| Compound | Space group | Case | Functional | Remark | Solute–vacancy binding energy (positive = attractive) [eV] |
|---|---|---|---|---|---|
| NbN | P-6m2 | Sb migration by the vacancy mechanism, on Nb's site, paired with a vacancy of Nb | RPBE on r2SCAN geometries | not checked against measurements | 0.28 |
| TiSi2 (titanium disilicide) | Fddd, no. 70 | Rh diffusion by exchange with a vacancy, from substitutional Rh on the Si sublattice plus an Si vacancy, the most stable pair having Rh on an Ti site, lattice parameters a < b < c | optB86b-vdW on r2SCAN geometries | not checked against measurements; the host rearranges differently round the pair and the lone vacancy | 1.16 |